{"formula": "(110)-oriented MoGeSi surface", "sg": "P4/mmm, No. 123", "case": "d_slab = 4.6 Å", "xc": "r²SCAN", "E_surf [J/m2]": 1.9}
{"formula": "(0001)-oriented Co3Fe2 surface", "sg": "R-3m, No. 166", "case": "d_slab = 4.0 Å", "xc": "SevenNet-l3i5 (machine-learned potential)", "E_surf [J/m2]": 2.3}
{"formula": "(100)-oriented AgSr2 surface", "sg": "Pnma, No. 62", "case": "d_slab = 8.8 Å", "xc": "vdW-DF3-opt1", "remark": "doubtful: it includes the strain energy of another functional's geometry", "E_surf [J/m2]": 0.5}
{"formula": "(110)-oriented Ti2ZrC3 surface", "sg": "I4/mmm, No. 139", "case": "d_slab = 4.4 Å", "xc": "PET-MAD-S 1.6 (machine-learned potential)", "E_surf [J/m2]": 1.9}
{"formula": "(11-20)-oriented BiTlLiCs surface", "sg": "R3m, No. 160", "case": "d_slab = 4.9 Å", "xc": "BEEF-vdW", "remark": "doubtful: it includes the strain energy of another functional's geometry", "E_surf [J/m2]": 0.3}
{"formula": "(110)-oriented HgSr2AsSb surface", "sg": "Cmc21, No. 36", "case": "d_slab = 8.8 Å", "xc": "BEEF-vdW", "remark": "doubtful: it includes the strain energy of another functional's geometry", "E_surf [J/m2]": 0.7}
{"formula": "SrTcO3", "sg": "C2/m", "case": "(100) surface, 6.1 Å film", "xc": "MACE-MPA-0 (machine-learned potential)", "E_surf [J/m2]": 0.6}
{"formula": "(110)-oriented In2Ca2Sr2N surface", "sg": "I41/amd, No. 141", "case": "d_slab = 3.6 Å", "xc": "r²SCAN+D3(BJ)-ATM", "remark": "doubtful: it includes the strain energy of another functional's geometry", "E_surf [J/m2]": 0.7}
{"formula": "(100)-oriented PtV3N surface", "sg": "C2/m, No. 12", "case": "d_slab = 13.2 Å", "xc": "r²SCAN", "E_surf [J/m2]": 2.7}
{"formula": "(110)-oriented La2MgCa surface", "sg": "P4mm, No. 99", "case": "d_slab = 7.8 Å", "xc": "r²SCAN+SOC", "remark": "doubtful: it includes the strain energy of another functional's geometry", "E_surf [J/m2]": 0.7}
{"formula": "(001)-oriented WTa2 surface", "sg": "I4/mmm, No. 139", "case": "d_slab = 14.6 Å", "xc": "r²SCAN+SOC", "E_surf [J/m2]": 2.9}
{"formula": "(010)-oriented Na2CsH2F surface", "sg": "Immm, No. 71", "case": "d_slab = 9.2 Å", "xc": "r²SCAN", "E_surf [J/m2]": 0.2}